DFT results

Sc6MgHf2 (space group P-6m2) was studied in r²SCAN, where its volume equals 24.2 Å³ per atom. Sr6Au5Sn (space group Immm, #71) was studied in r²SCAN, where its volume equals 28.6 Å³ per atom. CuSb2S4 (space group Fd-3m, #227) was studied in r²SCAN, where its volume equals 22.2 Å³ per atom. Within r²SCAN, Ca2CmO4 (space group Pbam) is found to have a volume of 14.3 Å³ per atom.